Computed values

formula; space group; system; lab value; theory; remark; result
Cu3AgTa2; P3m1, no. 156; neutral Ta-on-Ag antisite defect (Ta_Ag), 24-atom cell; -; GGA-PBEsol; -; mean density of states in a window of roughly ±0.4 eV centred on E_F 0.660 states/eV per atom
MoZr2HfB8; Pmmm, no. 47; neutral B vacancy (V_B) (site 1 of 2), 24-atom cell, from the pure elements; -; RPBE; doubtful: it includes the strain energy of another functional's geometry; formation enthalpy 1.72 eV
omega-Zr; P6/mmm; -; -; PW91; -; mean density of states in a window of roughly ±0.4 eV centred on E_F 1.030 states/eV per atom
PtZrSi2(100) surface; Pmn2_1, no. 31; 8.1 Å film; -; GGA-PBEsol; -; surface formation energy 1.39 J/m²
Mg2H2O3; P-3m1, no. 164; atomically thin sheet, 2 layers; -; optB88-vdW; -; cleaving energy 0.54 J/m²
delta-zinc chloride(100) surface; -; 6.4 Å film; -; GGA-PBEsol; -; "⟨d_NN⟩ 2.242 Å; height difference between the highest and lowest nuclei in the film 3.972 Å; shortest interatomic distance d_min 2.228 Å"
Al3InSb4; P-43m; neutral Al-on-In antisite, 32-atom cell, from the pure elements; -; PET-OMat-S (machine-learned potential); -; formation enthalpy -0.13 eV
Cd3S2Se; P-3m1; Bi substituting for S, 25% Bi; -; GGA-PBEsol; -; mean density of states in a window of roughly ±0.4 eV centred on E_F 0.143 states/eV per atom
Cu3Ni2(100) surface; C2/m, no. 12; 10.8 Å film; -; DFT-LDA; doubtful; mean density of states in a window of roughly ±0.2 eV centred on E_F 0.929 states/eV per atom
TaZr(010) surface; Cmmm, no. 65; 11.9 Å film; -; GGA-PBEsol; -; total density of states (TDOS) at E_F 1.540 states/eV per atom
ordered TiMoTe0.5Se3.5; -; atomically thin sheet; -; GGA-PBE; -; formation energy from the elements -0.72 eV/atom
ordered In0.5Al0.5N; P3m1, no. 156; -; In0.5Al0.5N (alloy, wurtzite, P63mc): optical gap = 2.56 eV (film, sputtered on sapphire, degenerate n-type 10^20-10^21 cm-3, Burstein-Moss shifted); HSE; -; "theoretical widest gap in the density of states around E_F 1.290 eV; theoretical highest occupied to lowest unoccupied eigenvalue gap 1.290 eV"
Ti3Nb2N5; C2/m; O substituting for N (site 3 of 3), 1 in 15; -; vdW-DF-cx; -; mean density of states in a window of roughly ±0.4 eV centred on E_F 0.415 states/eV per atom
ordered GaSe0.5S0.5; P-6m2, no. 187; -; -; PBEsol+D3(BJ); -; "Hill-averaged shear modulus G_H 26.16 GPa; isotropic Young's modulus in the Voigt–Reuss–Hill (VRH) scheme 64.53 GPa; C11 105.1 GPa; C12 29.92 GPa; C13 16.96 GPa; C33 51.33 GPa"
ordered WS1.5Se0.5; P-3m1, no. 164; F atom occupying a S lattice site (F_S) (site 2 of 3), 5.56% F; -; GGA-PBE; doubtful; "M_tot per cell 0.436 μ_B; maximum spin magnetic moment on a single atom 0.102 μ_B"
ordered KSn1.25Si1.75P3; Pm, no. 6; -; -; r²SCAN; -; theoretical energy band gap 1.40 eV
titanium diantimonide (TiSb2); I4/mcm, no. 140; Mg atom occupying a Ti lattice site (Mg_Ti), 1 in 8; -; r²SCAN; -; "cell parameter a 6.729 Å; unit-cell edge length c 5.865 Å; ⟨d_NN⟩ (dopant site, 10-fold coordination) 3.030 Å; change in average atomic volume 1.952 %"
Pt3Te4S2; R3, no. 146; -; -; r²SCAN; -; mean density of states in a window of roughly ±0.4 eV centred on E_F 0.263 states/eV per atom
hexagonal cesium magnesium chloride(11-20) surface; P6_3/mmc, no. 194; 14.9 Å film; -; GGA-PBEsol; -; ionisation energy 6.52 eV
MoTaN2; P-3m1, no. 164; Sn atom occupying a Mo lattice site (Sn_Mo) (site 1 of 2), 1 in 8; -; GGA-PBE; -; energy of substitution 4.31 eV
BiSbTe3; R3m, no. 160; atomically thin sheet, 1 layer; -; r2SCAN+D3(BJ); doubtful; conduction band minimum below the vacuum level 4.14 eV
ordered Ta0.5Nb0.5Al3; C2/m, no. 12; Zn atom occupying an Al lattice site (Zn_Al) (next to 8 Al, 2 Nb and 2 Ta), 1 in 18; -; GGA-PBEsol; -; energy of substitution 0.31 eV
NbTi5N6; P-3m1, no. 164; Hf atom occupying a Nb lattice site (Hf_Nb), 1 in 4; -; r²SCAN; -; mean density of states in a window of roughly ±0.4 eV centred on E_F 0.412 states/eV per atom
orthorhombic barium bromide(001) surface; -; 4.9 Å film; -; r²SCAN; -; "⟨d_NN⟩ 3.213 Å; height difference between the highest and lowest nuclei in the film 3.167 Å; shortest interatomic distance d_min 3.212 Å"
ordered GeS0.2Se0.4Te0.4(010) surface; Cm, no. 8; 4.0 Å film; -; HSEsol; -; theoretical lowest direct bandgap 1.940 eV
SnCdTe2; R-3m; -; -; SevenNet-0 (machine-learned potential); -; cell volume per atom 30.7 Å³/atom
ordered Cd0.5Hg0.5Te(11-20) surface; P3m1, no. 156; 4.6 Å film; -; DFT-LDA; doubtful: it includes the strain energy of another functional's geometry; surface formation energy 0.24 J/m²
C15 Pt2Sr; -; neutral H interstitial defect (H_i), 24-atom cell; -; GGA-PBE; -; mean density of states in a window of roughly ±0.4 eV centred on E_F 0.548 states/eV per atom
CuAl(10-10) surface; R-3m, no. 166; 5.6 Å film; -; revPBE; -; mean density of states in a window of roughly ±0.2 eV centred on E_F 0.372 states/eV per atom
Zn5BeO6; P31m, no. 157; -; -; GGA-PBE; -; "harmonic mean of the directional hole effective masses 0.674 mₑ; Hill-averaged shear modulus G_H 50.94 GPa; isotropic Young's modulus in the Voigt–Reuss–Hill (VRH) scheme 136.2 GPa; highest Γ-point phonon frequency of the simulation cell 666.6 cm^-1; enthalpy of mixing ΔH_mix from the P63mc end members BeO and ZnO 29.94 meV atom⁻¹; Voigt-Reuss-Hill Poisson ratio ν_VRH 0.337"
GeSn3Si2N8; Pm; -; -; GGA-PBEsol; doubtful; harmonic mean of the directional hole effective masses 8.836 mₑ
Ni2CeSiGe; I4mm, no. 107; -; -; SevenNet-l3i5 (machine-learned potential); -; lowest zone-center optical phonon frequency (negative if imaginary) 62.07 cm^-1